Simulation summary

adsorbate-free In2O3(111) in the bixbyite structure, surface In atom (bonded to 5 O, and to Cl of the adsorbate; 0.8 Å below the adsorbate-free surface's top heavy atom; one of 2 alike) beside reacted SiH2Cl2 (split into ClH2Si (on O) and Cl (on In)), at a coverage of 0.56/nm² / r²SCAN+rVV10 (remark: other products may be lower) / shortest In–O bond length: 2.13 Å / longest In–O bond length: 2.31 Å / In–Cl(ads) bond length: 2.71 Å